DFT results

| Crystal | Symmetry | System | Theory | Remark | Result |
|---|---|---|---|---|---|
| FeNi5 | Pmmm | +3.38% shear strain between [001] and [010] | WC | - | density of electronic states g(E) within roughly 0.2 eV on either side of the Fermi level 1.130 states/eV per atom; spin polarization near E_F -68.92 %; max. atomic spin moment m_s 2.639 μB |
| Cd2SSe | P3m1 | +1.12% shear strain between [11-20] and [1-100] | LDA | - | direction-averaged hole mass m_h (harmonic mean) 0.215 m0 |
| RuTiTaO6 | P42nm | -1% biaxial strain in the (001) plane | r2SCAN | - | max. atomic spin moment m_s 0.822 μB; strain energy E_s 2.554 meV atom⁻¹; ⟨σ_∥⟩ (tension positive) -3.424 GPa |
| As1 Cu1 Se4 | C2/m | - | BEEF-vdW | - | theoretical energy gap 0.00 eV |
| Ca2 Lu1 O6 Sb1 | C2/m | - | r2SCAN | - | unit-cell parameter a 9.748 angstrom; lattice constant b 5.724 angstrom; lattice constant c 5.676 angstrom; ρ_calc 6.022 g/cm^3; mean distance to the closest neighbouring atom 2.075 angstrom; conventional unit cell angle β 124.6 deg |
| Al3 Cu1 Ir1 Ni1 Y3 | P6̄2c | - | LDA | doubtful: it includes the strain energy of another functional's geometry | formation energy -0.65 eV atom⁻¹ |
| Al1 B1 Ga2 P3 Sb1 | P3m1 | +1.5% biaxial strain in the (0001) plane, other dimensions held | r2SCAN | - | mean distance to the closest neighbouring atom 2.339 angstrom; minimum distance from Sb to its nearest neighbors 2.309 angstrom; longest Sb bond length in the first coordination shell 2.528 angstrom |
| Ag3 C4 Li1 N4 S4 | P1 | - | PET-OMAD-S (machine-learned potential) | - | lowest optical phonon frequency at Γ (imaginary shown as negative) 28.58 cm-1 |
| C₂H₂Cl₄ | P2₁/c | - | HSE06+D3(BJ) | - | theoretical energy gap 6.72 eV |
| Ba1 Ge1 Mg4 Si2 | P4/mmm | - | r2SCAN | - | stiffness matrix element C33 108.4 GPa; stiffness matrix element C44 50.78 GPa; ν_H 0.165; polycrystalline P-wave velocity 5.991 km s⁻¹; v_t (polycrystal) 3.793 km s⁻¹; θ_D from elastic constants 437.7 K |
| In1 N8 Sc1 Y6 | P2/m | +1.6% uniaxial strain along [100] | PET-OMat-S (machine-learned potential) | - | strain energy E_s 2.813 meV atom⁻¹; uniaxial normal stress (compression negative) 3.944 GPa |
| Cd1 Mg3 P3 Rb1 | Pmm2 | - | PBEsol | - | ρ_calc 3.151 g/cm^3; mean distance to the closest neighbouring atom 2.706 angstrom; unit-cell parameter a 4.318 angstrom; lattice constant b 4.351 angstrom; lattice constant c 10.20 angstrom; average nearest-neighbor distance at the 20-coordinate Rb site 3.993 angstrom |
| MnPt2Ni4 | C2/m | - | HSE06 | - | theoretical energy gap 0.00 eV |
| Au2 Ca3 Sb4 Zn2 | P3̄m1 | -2.4% biaxial strain in the (0001) plane | HSE06 | - | theoretical energy gap 0.00 eV |
| Co6BGa2 | P-62m | - | PBEsol | - | formation energy -0.15 eV atom⁻¹ |
| YAgMo2O8 | P-3m1 | - | HSE06 | - | mean atomic volume 17.2 A^3/atom |
| O2 Sb1 Ti3 | P3̄m1 | at 9 GPa | HSE06 | - | theoretical energy gap 0.00 eV |
| BaZrAs2 | P63/mmc | +1% biaxial strain in the (10-10) plane | PET-MAD-S 1.6 (machine-learned potential) | - | strain energy E_s 2.330 meV atom⁻¹; ⟨σ_∥⟩ (tension positive) 1.334 GPa |
| Au2 Cu1 In1 | Fm3̄m | - | r²SCAN+SOC | doubtful: it includes the strain energy of another functional's geometry | formation energy -0.10 eV atom⁻¹ |
| Ni4 S4 Ti1 | I4̄2m | - | r2SCAN | - | B_0 116 GPa |
| Ge1 Pd1 Ti1 | Pnma | at 20 GPa | r2SCAN | - | density of electronic states g(E) within roughly 0.4 eV on either side of the Fermi level 0.343 states/eV per atom |
| Ba2 Lu2 O5 | P4/mmm | at 20 GPa | PBEsol | - | stiffness matrix element C33 178.4 GPa; stiffness matrix element C44 41.53 GPa; ν_H 0.363; polycrystalline P-wave velocity 5.253 km s⁻¹; v_t (polycrystal) 2.438 km s⁻¹; θ_D from elastic constants 335.3 K |
| Ag1 In1 S1 | R3̄m | - | PET-OMat-S (machine-learned potential) | - | mean atomic volume 25.8 A^3/atom |
| Au1 Bi1 S1 | P1 | - | HSE06 | doubtful | direction-averaged hole mass m_h (harmonic mean) 0.520 m0 |